Calculated properties

Crystal & Symmetry & Case & Functional & Remark & Lattice thermal conductivity along the a axis [W/m-K] & κ$_{L}$,b [W/m-K] & κ$_{L}$,c [W/m-K] \\
\hline
NaCr$_{3}$O$_{8}$ & C2/m & T/K = 300 & r2SCAN+U & - & 1.9 & 4.4 & 1.3 \\
AuTe2S & P-1 & at 300 K & r2SCAN+rVV10 & metallic, and in good metals electrons carry most of the heat; the lattice part leaves out scattering by electrons, so may be too high & 1.6 & 0.94 & 0.59 \\